1. IrNiGaBi [Pmn2<sub>1</sub>], (100) facet, film thickness 3.9 Å: DFT (LDA) density of states within about 0.2 eV of the Fermi level 0.569 states/eV per atom